Simulation summary

Q: What does r2SCAN give for the (110) surface of BaSrGaNbO6 (F-43m)?
A: The surface formation energy is 1.21 J/m^2.

Task: estimate the r2SCAN+rVV10 result for the (001) surface plane of Si₃As₄O₁₂ (P1).
Answer: surface formation energy 0.40 J/m^2

Q: What does r2SCAN give for the (101̄0) surface plane of Hf₆Ga₁₂ScLa₆Ca₆SbO₄₈ (R3̄)?
A: The surface formation energy is 1.47 J/m^2.

Q: What does r2SCAN give for the (110) surface plane of PZT 75/25 (Cm) (remark: perhaps lowered by a distortion)?
A: The surface formation energy is 0.96 J/m^2.

Q: What does r2SCAN+rVV10 give for the (0001) surface plane of In₂Ta₂CS₂ (R3̄m)?
A: The surface formation energy is 0.46 J/m^2.

Q: What does r2SCAN+rVV10 give for the (11-20) surface of AgBi5Te2 (R3m)?
A: The surface formation energy is 0.55 J/m^2.

Task: estimate the r2SCAN result for the (112) surface of BeSiAs2 (P-4m2).
Answer: surface formation energy 1.00 J/m^2

Q: What does r2SCAN give for the (001) surface of SrLaNb2O3N3 (Pmc21)?
A: The surface formation energy is 1.45 J/m^2.

Task: estimate the r2SCAN result for the (101̄0) surface plane of WC-type chromium monocarbide (non-spin-polarized).
Answer: surface formation energy 2.84 J/m^2

Task: estimate the PBEsol result for the (0001) surface plane of Ti₅Li₂N₆ (R3̄m).
Answer: surface formation energy 0.23 J/m^2

Q: What does PBEsol give for the (112) surface plane of CuHfSi₂ (P4/nmm)?
A: The surface formation energy is 1.95 J/m^2.

Task: estimate the PBEsol result for the (102) surface plane of Cr₅C₄N (Amm2) (non-spin-polarized).
Answer: surface formation energy 3.83 J/m^2